Calculated properties

crystal & space group & functional & remark & result \\
\hline
HfTe2S & P2_1/m & rVV10 & without LO-TO splitting & highest zone-center phonon 274 cm-1 \\
GaCa4Sb & P4/mmm & r2SCAN meta-GGA & - & formation energy -0.7 eV/atom \\